First-principles data

- amorphous In-Zn mixed oxide with a molar In-to-Zn ratio of 1:1, O atom (bonded to 3 In; to 3 In and 1 Zn without the defect; 2.71 Å from the defect) at interstitial H (charge +1; as a hydroxyl; nearest metals Zn at 2.5 Å, Zn at 2.5 Å, In at 2.7 Å, In at 3.0 Å and In at 3.0 Å): LAK on r²SCAN geometries (remark: such values missed their lab check; a learned potential made the glass) ¹⁷O C_Q 4.86 MHz
- amorphous In-Ga-Zn-O (In:Ga:Zn = 2:1:3), Ga atom (bonded to 4 O; 2.90 Å from the defect) at an O vacancy holding two H (charge 0; as two H on metals; the missing O was bonded to 2 In and 2 Zn; nearest metals In at 2.2 Å, In at 2.2 Å, Zn at 2.4 Å, Zn at 3.1 Å and Zn at 3.1 Å): r2SCAN meta-GGA (remark: such values missed their lab check; a learned potential made the glass) C_Q(⁷¹Ga) 19.2 MHz, ηQ 0.82
- Al(C2H5)2(EtCp) adsorbed on Al/Ru-terminated RuAl(110): RPBE//rev-vdW-DF2 (remark: the same calculation in rev-vdW-DF2 missed its lab check; an adsorbate's ring lies on the surface, and has nearly left its metal) adsorption energy, with more negative values meaning stronger binding -0.58 eV, formation energy referenced to solid Al and gas-phase CH4 and H2 10.67 eV
- wurtzite AlN in P63mc, Pt on Al's site, charge +1, spin 1, about C3v symmetry, nucleus: N with 3 Al at 1.94 Å and 1 Pt at 2.03 Å, 2.03 Å from the atom with the most spin: DD-PBE0 on HSE06 geometries isotropic part of the nitrogen-14 hyperfine tensor 0.51 MHz, nitrogen-14 anisotropic hyperfine parameter (A∥ − a)/2 -1.06 MHz, quadrupolar coupling constant CQ for nitrogen-14 4.85 MHz, spin density integrated over the atom's Voronoi cell 0.032 electrons
- α-cristobalite SiO2(101) surface with 4.9 single silanol groups per nm², O atom (in C12H14O3Y; bonded to 2 O) of the adsorbed product of the step O-Y(MeCp)2* + O3 → O-Y(MeCp)(MeCpO3)* (earlier: Y(MeCp)3 binds at O-H and loses MeCp as MeCpH), adsorption density 0.61 nm⁻²: r²SCAN ΔSCF on r²SCAN+rVV10 geometries (remark: not checked against measurements; the product may have lower forms; less sure, as electrons probably drifted into a level that the hole pulls down) ΔBE O 1s (ref. O bonded to 2 O in gas-phase O3) -7.46 eV, final-state (screening) contribution to the O 1s core-level binding-energy shift relative to O bonded to 2 O in gaseous O3 -2.52 eV
- t-phase HfO2 (space group P42/nmc) with 6.25 cation% Ca and 12.5 cation% Nb, fully relaxed Hf26Nb4Ca2O64 supercell, one special quasi-random structure: DFT (PBEsol) (remark: not checked against measurements; the tetragonal cell is distorted, and is tetragonal only on average; the cell is held, and may deform if free) tr(ε∞)/3 5.23
- hafnon (HfSiO4), Fe substituting for Hf (FeHf), charge +1, spin 7/2, about C1 symmetry, nucleus: O with 1 Si at 1.63 Å, 1 Fe at 1.98 Å and 1 Hf at 2.26 Å, 1.98 Å from the atom with the most spin: HSE06 hybrid DFT ¹⁷O isotropic hyperfine coupling constant -12.2 MHz, ¹⁷O anisotropic HFCC A_aniso (A∥ = A_iso + 2A_aniso) -1.47 MHz, CQ(¹⁷O) -3.56 MHz, quadrupolar asymmetry parameter ηQ 0.87, spin density integrated over the atom's Voronoi cell 0.105 electrons, s-projected spin magnetization within the atom's PAW sphere 0.010 electrons
- substrate-free 1L-SnO with one adsorbed O atom: rev-vdW-DF2 (remark: at one charge the adatom has sunk in, nearly as a split interstitial; one charge is never the lowest in HSE06 (negative U); such values missed their lab check) (2−/−) thermodynamic transition level above the valence band edge 1.93 eV, (2−/−) thermodynamic transition level below the conduction band edge 1.12 eV, (-1/-2) charge transition level relative to the vacuum level -3.66 eV
- bare Mo(110), band of the in-plane vibration of H bonded to three Mo (mixed with the up-and-down vibration of H bonded to three Mo; 2 modes per cell) at the reacting site after the step Me* → CH2* + H* (earlier: Me is adsorbed alone), 1.1 nm² cell: r²SCAN+rVV10 (remark: such values missed their lab check in r2SCAN+rVV10; the product may have lower forms) harmonic wave number of the lowest-energy mode in the band 780 cm^-1, maximum harmonic wavenumber among the band's modes 815 cm^-1
- amorphous In-Ga mixed oxide with a molar In-to-Ga ratio of 3:1, O atom (of a hydroxyl; neighbours In at 2.18 Å (which has 6 O), In at 2.20 Å (5 O), In at 2.33 Å (6 O); H at 0.971 Å; 0.97 Å from the defect) at interstitial H (charge +1; as a hydroxyl; nearest metals In at 2.7 Å, In at 2.7 Å, In at 2.8 Å, Ga at 3.1 Å and In at 3.5 Å): LAK on r²SCAN geometries (remark: such values missed their lab check; a learned potential made the glass) ¹⁷O C_Q -6.54 MHz, ηQ 0.15
- monoclinic HfO2, H–Sc defect pair (H_i–Sc_Hf), charge +1, spin 1/2, about C1 symmetry, nucleus: O with 2 Hf at 2.15 to 2.19 Å and 1 Sc at 2.27 Å, with the most spin: r²SCAN on HSE06 geometries CQ(¹⁷O) -11.4 MHz, spin density integrated over the atom's Voronoi cell 0.663 electrons
- clean Ru(0001), ordered monolayer of the carboxylic acid C12H22O2 (R-COOH → RCOO* + ½ H2, R = undec-10-enyl): rev-vdW-DF2 (remark: not checked against measurements; a small difference, which magnifies errors) differential reaction energy per molecule from 3.97 to 4.54 molecules/nm² (negative = favorable) -2.5 eV, differential reaction energy per molecule from 4.54 to 5.29 molecules/nm² (negative = favorable) -1.6 eV
- MoO(OH)Br2* + H* -> MoOBr2* + H2O* step on the Si-terminated Mo5Si3(110) slab: RPBE//rev-vdW-DF2 (remark: this method puts whole depositions too far uphill) reaction energy for separately adsorbed reactants and products 0.87 eV
- Al3Sc in Pm-3m, Zr diffusion by exchange with a vacancy, from substitutional Zr on the Al sublattice plus an Al vacancy, the most stable pair having Zr on an Sc site: PBEsol on r²SCAN geometries (remark: not checked against measurements; the host rearranges differently round the pair and the lone vacancy) impurity–vacancy binding energy (positive if attractive) 0.54 eV
- amorphous Ga-Zn mixed oxide with a molar Ga-to-Zn ratio of 5:1, O atom (bonded to 3 Ga; 3.24 Å from the defect) at interstitial H (charge -1; as H on metal; nearest metals Ga at 1.5 Å, Ga at 2.7 Å, Ga at 2.8 Å, Ga at 3.2 Å and Zn at 3.4 Å): r2SCAN meta-GGA (remark: such values missed their lab check; a learned potential made the glass; usually not the lowest form at this charge) ¹⁷O C_Q 5.88 MHz, ηQ 0.37
- H3PO4-mediated Ta–O bond scission in the Ta2O5 model cluster TaO(OH)2-OTaO(OH)2 in water, explicit solvation by 6 further H2O, 1 mol dm⁻³ etchant, mechanism in which the metal first coordinates the new ligand: ωB97M-V/SMD//B3LYP-D4 (remark: this method missed its lab check; includes the metal's uptake of water; the metal may hold too few waters; forms with a further bridge, which can be much lower, were left out) ΔE(INT3) from separated reactants, intact bond and new non-H2O group on the metal -169.8 kJ mol⁻¹, ΔEel(separated reactants → TS4, Ta–O scission) -162.4 kJ mol⁻¹, E_elec(PC) rel. to isolated reactants -193.0 kJ mol⁻¹